Computed values

| formula | case | method | remark | initial-state O 1s core-level shift (CLS) from the mean O binding energy in the defect-free film [eV] | initial-state chemical shift of the O 1s XPS binding energy from the same atom's defect-free value [eV] |
|---|---|---|---|---|---|
| In-Zn-O in the amorphous phase (In:Zn at. ratio 1:1) | O atom (bonded to 2 In and 2 Zn; 2.67 Å from the defect) at an O vacancy holding two H (charge 0; as two H on metals; the missing O was bonded to 2 In and 1 Zn; nearest metals Zn at 1.9 Å, In at 2.0 Å, In at 2.1 Å, In at 3.1 Å and In at 3.4 Å) | r2SCAN | not checked against measurements; a learned potential made the glass; includes a lasting rearrangement of the glass; with the core hole its sign may differ | 0.15 | -0.02 |
| amorphous InGaZnO$_4$ quenched at 3 K/ps | O atom (bonded to 1 In and 2 Ga; 2.58 Å from the defect) at an O vacancy holding one H (charge +1; as H on metal; the missing O was bonded to 2 In and 1 Ga; nearest metals Ga at 1.9 Å, In at 2.0 Å, In at 2.4 Å, Ga at 3.3 Å and Zn at 3.4 Å) | r2SCAN | not checked against measurements; a learned potential made the glass; without the cell's charged background, about 0.2 eV higher per unit of positive charge; with the core hole its sign may differ | -0.30 | 0.15 |
| Ga-Zn-O in the amorphous phase (Ga:Zn at. ratio 1:5) | O atom (bonded to 4 Zn; to 3 Zn without the defect; 3.64 Å from the defect) at an O vacancy (charge 0; the missing O was bonded to 4 Zn; nearest metals Zn at 1.4 Å, Zn at 1.9 Å, Zn at 1.9 Å, Ga at 3.3 Å and Zn at 3.5 Å) | r2SCAN | not checked against measurements; a learned potential made the glass; with the core hole its sign may differ | -0.71 | 0.01 |
| amorphous multicomponent oxide with In, Ga and Zn cations in a mole ratio of 4:2:3 | O atom (bonded to 2 In and 1 Ga; 3.18 Å from the defect) at interstitial H (charge +1; as a hydroxyl; nearest metals In at 2.7 Å, Ga at 2.7 Å, In at 2.8 Å, In at 2.8 Å and Ga at 3.2 Å) | r2SCAN | not checked against measurements; a learned potential made the glass; without the cell's charged background, about 0.2 eV higher per unit of positive charge; with the core hole its sign may differ | 0.21 | 0.05 |